Simulation summary

tetragonal silver ruthenium oxide AgRuO₄ [I4₁/a, No. 88], bands: r2scan, kelvin: 600
functional: r²SCAN+DMFT on the frontier bands at 600 K, paramagnetic
long-lived local moment along one axis from paramagnetic DMFT on the frontier bands: 1 Bohr magnetons